{"compound": "Ge2MgO5Pb", "space_group": "P3m1", "system": "at 1 GPa", "method": "rVV10", "mean atomic volume [Å^3/atom]": 14.7}